Simulation summary

formula	space group	system	functional	remark	result
tetragonal NiPtAg₂Cu₄	P4/mmm, #123	periodic 1/1 multilayer	EAM (force field)	-	elastic modulus C11 194.7 GPa; elastic modulus C12 27.06 GPa; elastic modulus C13 112.4 GPa; elastic modulus C33 154.5 GPa; elastic modulus C44 68.91 GPa
tetragonal LaScTaNbO₈	I4̄, #82	periodic 1/1 multilayer	SevenNet-l3i5 (machine-learned potential)	-	elastic modulus C11 157.7 GPa; elastic modulus C12 164.2 GPa; elastic modulus C13 83.88 GPa; elastic modulus C33 174.3 GPa; elastic modulus C44 14.35 GPa; maximum zone-centre phonon frequency ω_max of the modelled cell 780.3 cm^-1
rhombohedral KLiTaNbO₆	R3, #146	periodic 1/1 multilayer	DFT (PBEsol)	doubtful: the cell is unstable against strain in DFT	elastic modulus C11 142.3 GPa; elastic modulus C12 15.58 GPa; elastic modulus C13 21.44 GPa; elastic modulus C33 188.2 GPa; elastic modulus C44 -63.38 GPa
tetragonal LaGdGe₂Sn₂	I4̄m2, #119	periodic 1/1 multilayer	MACE-MPA-0 (machine-learned potential)	-	elastic modulus C11 85.18 GPa; elastic modulus C12 50.64 GPa; elastic modulus C13 46.13 GPa; elastic modulus C33 103.5 GPa; elastic modulus C44 -8.06 GPa; maximum zone-centre phonon frequency ω_max of the modelled cell 194.8 cm^-1